DFT results

| Formula | Space group | System | Method | Result |
|---|---|---|---|---|
| Ti4MoAl | P4/mmm, no. 123 | - | rev-vdW-DF2 | density of states within about 0.2 eV of the Fermi level 1.283 states/eV per atom |
| CsCl-type RhIn | - | biaxial ε_∥ = -0.8%, (110) plane | SCAN | density of states within about 0.2 eV of the Fermi level 0.561 states/eV per atom; mean Fermi velocity 4.180 10⁵ m/s; energy relative to the unstrained cell 1.784 meV/atom; mean in-plane stress, positive in tension -1.971 GPa |
| W4TiC5 | Amm2, no. 38 | - | r²SCAN | density of states within about 0.2 eV of the Fermi level 0.522 states/eV per atom |
| ZrCdGa2 | P4/mmm | at 1.5 GPa | r²SCAN | density of states within about 0.2 eV of the Fermi level 0.276 states/eV per atom; mean Fermi velocity 8.037 10⁵ m/s |